First-principles data

| Compound | Space group | System | Theory | Remark | Result |
|---|---|---|---|---|---|
| monoclinic Rb$_2$Ag$_2$ZrSe$_2$Te$_2$ | C2 | substitutional Ba impurity at the Rb site, site fraction 1/8 | r2SCAN+D3(BJ) | doubtful: the moment doesn't fit the electron count, so bands are partly filled on this k-mesh | net spin magnetisation per cell 0.750 μB; maximum atom-resolved spin moment 0.210 μB |
| orthorhombic Fe$_{11}$Si | Cmmm | - | rMS-RPBEl | doubtful: it includes the strain energy of another functional's geometry | formation energy from the elements -0.1 eV per atom |
| Ti4Fe3Rh | P4/mmm | - | r2SCAN | doubtful | mean density of states in a window of roughly ±0.4 eV centred on E$_F$ 0.572 states/eV per atom; spin polarization near the Fermi level 16.54 %; maximum atom-resolved spin moment 1.467 μB |
| TaWMo | Fmm2 | (100) surface, 4.8 Å film | PBEsol | - | specific surface energy 3.8 J/m2 |